DFT results

When RbMn4AsSe3 [Amm2] is calculated with DFT (r2SCAN), the net magnetic moment μ is 0.00 μB per atom.